[LAK on r2SCAN geometries] InGaZnO4 in a low-density amorphous state at 4.75 g/cm³, O atom (bonded to 2 Ga and 1 Zn; 3.13 Å from the defect) at an O vacancy (charge +2; the missing O was bonded to 2 In and 1 Ga; nearest metals Ga at 1.7 Å, In at 2.5 Å, In at 2.7 Å, Zn at 3.1 Å and In at 3.4 Å) (remark: such values missed their lab check; a learned potential made the glass; the sign means little, as η is near 1): ¹⁷O QCC (C_Q) = 5.07 MHz